Calculated properties

With HSE06, we obtain for interstitial H near the SiO$_{2}$/Si(111) interface (depth of 5.3 Å in amorphous SiO$_{2}$ from interface 2, 1 O neighbor(s) in charge state +1, 1 Si neighbor(s) in charge state -1) (remark: one site in one model; one charge is only metastable; this method missed its lab check) a Fermi energy relative to the Si VBM at which charge states +1 and 0 are equally stable of 1.51 eV, a thermodynamic transition level (+1/0), energy below the conduction band minimum of Si of -0.38 eV, a +1/0 CTL referenced to the VBM of amorphous SiO$_{2}$ of 5.09 eV and an E$_{C}$ − E$_{t}$ (+1/0, a-SiO$_{2}$) of 2.38 eV.
With HSE06, we obtain for a Si vacancy near the interface of HfO2 on Si(001) (3.1 Å into the Si from interface 1, the upper (001) face of Si against HfO2, at a site bonded to 4 Si) (remark: one site in one model; one charge is only metastable; includes a wider rearrangement of the stack; this method missed its lab check) a Fermi energy relative to the Si VBM at which charge states 0 and -1 are equally stable of 1.23 eV, a thermodynamic transition level (0/-1), energy below the conduction band minimum of Si of -0.10 eV, a 0/-1 CTL referenced to the VBM of amorphous HfO$_{2}$ of 3.44 eV and an E$_{C}$ − E$_{t}$ (0/-1, a-HfO$_{2}$) of 2.12 eV.
With HSE06, we obtain for interstitial H near the interfaces of the HfO$_{2}$/SiO$_{2}$ stack on Si(001) (d = 0.7 Å into Si from interface 1, upper SiO$_{2}$/Si(001) face, 2-fold Si coordination for q = +1, 1-fold for q = -1) (remark: one site in one model; a metastable level; this method missed its lab check) a Fermi energy relative to the Si VBM at which charge states +1 and 0 are equally stable of 0.92 eV, a thermodynamic transition level (+1/0), energy below the conduction band minimum of Si of 0.20 eV, a +1/0 CTL referenced to the VBM of amorphous SiO$_{2}$ of 4.88 eV, an E$_{C}$ − E$_{t}$ (+1/0, a-SiO$_{2}$) of 2.59 eV, a +1/0 CTL referenced to the VBM of amorphous HfO$_{2}$ of 4.12 eV and an E$_{C}$ − E$_{t}$ (+1/0, a-HfO$_{2}$) of 1.43 eV.
With HISS, we obtain for oxygen vacancy near the interface of silicon (001) with Si$_{4}$O$_{5}$N$_{2}$ (2-coordinated site (all Si) in amorphous Si$_{4}$O$_{5}$N$_{2}$, 4.3 Å away from interface 1) (remark: one site in one model; one charge is only metastable; the same calculation in HSE06 missed its lab check) a Fermi energy relative to the Si VBM at which charge states +2 and 0 are equally stable of -1.00 eV and a Fermi energy relative to the Si VBM at which charge states +1 and 0 are equally stable of -2.04 eV.
Calculations on an N vacancy near the interface of Si3N4 on Si(111) (3.6 Å into the amorphous Si3N4 from interface 2, at a site bonded to 3 Si) with HISS (remark: one site in one model; the glass itself may hold the carrier; includes a wider rearrangement of the stack; its rebonding leaves an atom further out short of a bond; not converged with the cell's size; the same calculation in HSE06 missed its lab check) yield a Fermi energy relative to the Si VBM at which charge states +3 and +1 are equally stable of 0.04 eV.